DFT results

[PBEsol+D3] ZnO, (10-10) film, about 8 Å thick, with Te for the outermost O: work function = 3.58 eV
[PBEsol] ThAsTe in P4/nmm: elastic constant C33 = 126.4 GPa, elastic constant C44 = 44.25 GPa, Poisson's ratio (Hill average) = 0.292, longitudinal speed of sound in a polycrystal = 3.912 km/s, transverse speed of sound in a polycrystal = 2.120 km/s, elastic Debye temperature = 236.5 K
[PET-OMAD-S+D3(BJ) (machine-learned potential)] Bi₄Sb₂Te₉ in C2/m, free-standing 2D crystal, 2-layer slab: cleavage energy = 0.75 J/m²
[PBE] OsRuAl₄ in C2/m, (100)-oriented surface, film 16.7 angstroms in thickness (remark: doubtful: it includes the strain energy of another functional's geometry): surface energy = 1.78 J/m²
[optB86b-vdW] ZrTiN₂ in Pmmn, (010)-oriented surface, film 6.7 angstroms in thickness: density of states within about 0.2 eV of the Fermi level = 0.399 states/eV per atom
[PBEsol+U] CrOCl in Pmmn: largest spin moment on one atom = 3.011 μB
[PBE] PtSiS in P2₁3, (001)-oriented surface, film 5.8 angstroms in thickness: surface energy = 0.30 J/m²
[SevenNet-l3i5 (machine-learned potential)] BaCa₂F₆ in P3̄m1, (101̄0)-oriented surface, film 10.5 angstroms in thickness: surface energy = 0.49 J/m²
[PBE] K2Te in Fm-3m, (111) surface, 4.8 Å film: electron affinity = 1.47 eV
[PBE] Mg₆SnPbO₂ in I4/mmm, S_O center, 1 out of 6 (remark: doubtful): substitution energy = 2.99 eV
[PBEsol] CaCoNiAs₂ in I4̄m2, (100)-oriented surface, film 8.0 angstroms in thickness: surface energy = 1.13 J/m²
[PBEsol] ZrVC₂ in R3̄m, (112̄0)-oriented surface, film 9.3 angstroms in thickness: work function = 3.54 eV
[r2SCAN] KHg₂ in Imma, (110)-oriented surface, film 10.8 angstroms in thickness (remark: doubtful): density of states within about 0.2 eV of the Fermi level = 0.476 states/eV per atom
[PBE+D3(BJ)] Hf₂PS₂Cl in Pm: calculated smallest direct gap = 0.282 eV
[PET-OMat-S (machine-learned potential)] Mo₂ReS₅Se in Cm, free-standing 2D crystal, layer number N = 1 (remark: doubtful: it includes the strain energy of another functional's geometry): energy of formation = -0.69 eV per atom
[r2SCAN] KAlTe2 in I4/mcm, Si substituting for Al, under -2% of biaxial strain in the (001) plane, 1 in 8 (remark: doubtful: it includes the strain energy of another functional's geometry): substitution energy = 2.31 eV